{"compound": "platinum dialuminide", "space_group": "Fm3̄m, no. 225", "system": "phosphorus trapped by the platinum vacancy, P coordinated by 8 Al, vacancy formation energy included, P from PH₃ releasing H₂, removed Pt referenced to elemental Pt", "method": "r2SCAN+rVV10 on rescaled r2SCAN geometries", "remark": "not checked against measurements", "solution energy without ZPE correction [eV]": 1.00, "energy of solution corrected for zero-point vibrations using r2SCAN frequencies [eV]": 0.81}
{"compound": "ditantalum nitride", "space_group": "P3̄1m, no. 162", "system": "sulfur trapped by the nitrogen vacancy, lowest-energy N site, S coordinated by 6 Ta, vacancy formation energy included, S referenced to S₂ gas and N to the pure element", "method": "PBEsol on rescaled r2SCAN geometries", "remark": "not checked against measurements", "solution energy without ZPE correction [eV]": 2.65, "energy of solution corrected for zero-point vibrations using r2SCAN frequencies [eV]": 2.71}